First-principles data

Calculations on pyrite-type PtSb2 with AM05 yield a compressional wave velocity vp of 4.34 km s⁻¹, a shear wave velocity of 2.41 km s⁻¹ and a θ_Debye of 281 K. In the lab, PtSb2 (Pa-3) shows a Debye temperature of 325 K (single crystal, 300 K, calorimetric, approximate, heat capacity).